First-principles data

NdTaO4 (neodymium tantalum oxide) [P2_1/c, No. 14] by r²SCAN → bulk modulus 153 GPa
Ca2ThS3 (calcium thorium sulfide) [C2/m, No. 12] by r²SCAN → formation energy -2.25 eV per atom
CsCu2S2 (cesium copper sulfide) [I4/mmm, No. 139] by r²SCAN → phonon-limited resistivity at 300 K along the best direction in r2SCAN 36.69 μΩ cm, ratio of the highest to the lowest resistivity by direction in r2SCAN 6.35, phonon-limited resistivity at 77 K by Ziman's formula in r2SCAN 7.91 μΩ cm, rise of the phonon-limited resistivity with temperature at 300 K in r2SCAN 0.367 % per K, Drude lifetime of the electrons at 300 K 16.8 fs, plasma energy in r2SCAN 2.39 eV
Rb2Br3ClF2 [R3m, No. 160] by r²SCAN → density 2.80 g/cm³, energy above competing phases 53 meV/atom, cohesive energy 2.52 eV/atom
LiBeGe2P [P3m1, No. 156] by r²SCAN → formation energy -0.26 eV per atom
alpha-TiNBr [Pmmn, No. 59] by r²SCAN+rVV10, averaged at 300 K → mean hole mass 0.40 mₑ
thortveitite-type Sc2Si2O7 by r²SCAN (remark: without LO-TO splitting) → highest zone-center phonon 1159 cm⁻¹
Cu2ZnSiTe4 [Pmm2, No. 25] by r²SCAN+rVV10 → volume 26.3 Å³ per atom
Re-Ru compound Re3Ru [Imm2, No. 44] by r²SCAN → formation energy -0.06 eV per atom
CaTh3As4 (calcium thorium arsenide) [P4/mmm, No. 123] by r²SCAN → formation energy -1.59 eV per atom
NaPbF3 (sodium lead fluoride) [R3c, No. 161] by at 0 K, r²SCAN → largest clamped Pockels coefficient r 9.84 pm/V, clamped n³r in the best direction 43.9 pm/V, largest clamped n³r over the permittivity along the field 3.15 pm/V
BaPdH2 [P4/mbm] by GGA-PBEsol → formation energy -0.56 eV per atom
RaBaSn2O6 [P4/mmm] by r²SCAN → magnetic moment 0.00 μB per atom
Na5PS4Cl2 [Amm2, No. 38] by DD-RSH-CAM → theoretical excess of the least direct gap over the band gap by DD-RSH-CAM 0.03 eV
Mn2Pd4BiSb (manganese palladium bismuth antimonide) [R-3m, No. 166] by GGA-PBE → density 10.23 g/cm³, energy above competing phases 104 meV/atom, cohesive energy 3.71 eV/atom, states at Fermi level 0.41 per eV per atom
W2Sb3O9(BO3) [P1, No. 1] by r²SCAN → density 5.65 g/cm³, energy above competing phases 52 meV/atom, cohesive energy 5.48 eV/atom
Ag3F2 (silver fluoride) [Immm, No. 71] by r²SCAN → density 8.39 g/cm³, cohesive energy 3.01 eV/atom, states at Fermi level 0.108 per eV per atom
Ba(N3)2 [R-3m, No. 166] by r²SCAN → electronic permittivity 2.76, lowest optical vibration at Γ 83 cm⁻¹, highest vibration at Γ, with the longitudinal shift 2260 cm⁻¹
Ba-Mg-Tl compound BaMgTl3 [I-4m2, No. 119], wavelength: 250, thickness: 10 by GGA-PBEsol → yellowness b* 0.00, chroma C* 0.00, share of sunlight that a flat surface absorbs 37 %, transmittance of daylight through a film 10 nm thick 23 %, width of the hyperbolic range of photon energy 0.00 eV, contrast of the reflectance between polarisations at 250 nm 20 points
Na3SbSeS3 [R3m, No. 160] by a calculation of effective masses (r²SCAN on HSE06's structure, without spin-orbit coupling) → hole mass in the lightest direction 1.10 mₑ, hole mass in the heaviest direction 1.76 mₑ, holes' distance to the next band at their edge 0.00 eV, least vertical distance from the electrons' band to the next, near its edge, in r2SCAN 1.91 eV, holes' least distance to the next band, among the states near their edge 0.00 eV, distance from the electrons' edge to the other spin's 0.00 eV
RbCl3 [R-3m] by r²SCAN+rVV10, averaged at 300 K → mean hole mass 4.26 mₑ
Rh-Ir-Pt-Cu compound Rh2IrPt4Cu2 [I4mm, No. 107] by r²SCAN+rVV10, from the optical spectrum → plasma energy of the free electrons 6.28 eV
Ba-Bi compound BaBi3 [Pm-3m, No. 221] by PBEsol, fully quasi-harmonic → mean linear thermal expansion at 300 K in the full quasi-harmonic approximation by PBEsol 48.2 10⁻⁶/K
Zn4Se2I3Br [C2] by HSE06+D3 → energy above competing phases 8 meV/atom
RbB2F7 [C2] by r²SCAN → electronic permittivity 1.72
Tl2TeSe2 [Imm2, No. 44] by r²SCAN+rVV10 → formation energy -0.29 eV per atom
KLiO (potassium lithium oxide) [Cmce, No. 64] by a calculation of effective masses (r²SCAN on HSE06's structure, without spin-orbit coupling) (remark: or more) → hole mass in the heaviest direction 50 mₑ
Mg2ZnP2 (magnesium zinc phosphide) [P3m1, No. 156] by HSE → theoretical least direct gap 2.22 eV
Na2Hg2SnSb (sodium mercury tin antimonide) [P-6m2, No. 187] by r²SCAN → density 7.45 g/cm³, energy above competing phases 82 meV/atom, cohesive energy 1.70 eV/atom, states at Fermi level 0.35 per eV per atom
NaMo3Te9 (sodium molybdenum telluride) [Cm, No. 8] by r²SCAN+rVV10 → theoretical band gap 0.00 eV
ScMo6S8 (scandium molybdenum sulfide) [R-3, No. 148] by r²SCAN+rVV10, from the Fermi surface → mean plasma frequency 1.63 eV
Sr3Pb5TeBr14 [Imm2, No. 44] by HSE06+D3 → volume 29.8 Å³ per atom